DFT results

bond scission in a free TiH3(SH) molecule to form TiH3 and SH by r²SCAN-D4//ωB97X-D3(BJ) (remark: not checked against measurements) -> bond dissociation energy at 0 K 3.45 eV